## a free-standing (011) film of 8 cation layers cut from polar orthorhombic (Pca21) HfO2, polar axis c, at -1.5% biaxial strain, bare, faces named by its polarization as cut
r2SCAN on r2SCAN+rVV10 geometries results
remark: not checked against measurements; the film left that phase as it relaxed, and what it became depends on the search
surface excess energy per unit area, averaged over both sides and referenced to the equally strained crystal: 1.451 J m-2
energy relative to the unstrained bulk monoclinic (P21/c) phase: 495.1 meV per cation
vacuum-level shift on going from the negatively to the positively polarised face: 0.00 eV